{"compound": "MgCdHg4Se2Te4", "space_group": "C2", "method": "MACE-MPA-0+D3(BJ) (machine-learned potential)", "remark": "doubtful: it relaxed to a cell whose proportions differ from the given one's by over 8%", "lowest optical phonon at the zone centre (negative if imaginary) [cm⁻¹]": 17.34}
{"compound": "CuAgHgSiSe2Te2", "space_group": "C2", "method": "PET-OMat-S (machine-learned potential)", "lowest optical phonon at the zone centre (negative if imaginary) [cm⁻¹]": 16.35}
{"compound": "SnGeO4", "space_group": "Cmmm", "system": "+2.4% biaxial (100) strain at constant perpendicular cell length", "method": "rigid-ion Morse (force field)", "energy relative to the unstrained cell [meV/atom]": 20.31, "mean in-plane stress, positive in tension [GPa]": 11.99}
{"compound": "Mn5B2Si", "space_group": "I4/mcm", "method": "SCAN+rVV10", "density of states within about 0.4 eV of the Fermi level [states/eV per atom]": 0.499, "spin polarisation near the Fermi level [%]": 39.04, "largest spin moment on one atom [μB]": 2.357}